Calculated properties

Crystal & Symmetry & System & Method & Result & experiment \\
\hline
trigonal Ga2Ag2SSe3 & P3m1 & - & PBE+D3(BJ) & density of states N(E) averaged over approximately EF ± 0.2 eV 0.287 states/eV per atom & - \\
S & Pm-3m & - & SCAN & density of states N(E) averaged over approximately EF ± 0.2 eV 0.442 states/eV per atom; mean carrier speed at the Fermi energy 15.30 10⁵ m/s & - \\
rock-salt InP & Fm-3m & - & PBEsol & density of states N(E) averaged over approximately EF ± 0.2 eV 0.525 states/eV per atom; mean carrier speed at the Fermi energy 7.482 10⁵ m/s; Hill shear modulus 38.69 GPa; VRH-averaged elastic modulus E 100.8 GPa; relative energy vs. the sphalerite-type polymorph 178.5 meV per atom & InP (F-43m): shear modulus = 34 GPa; InP (zincblende, F-43m): Young's modulus = 93.8 GPa (isotropic polycrystal average) \\
WMoP2Br2 & P-6m2 & at 2 GPa & PBE+D3(BJ) & density of states N(E) averaged over approximately EF ± 0.2 eV 0.869 states/eV per atom & - \\